Calculated properties

DFT-r2SCAN predicts that ordered AgInSe<sub>0.5</sub>S<sub>1.5</sub> [C2] has an average volume per atom of 25.4 Å^3/atom.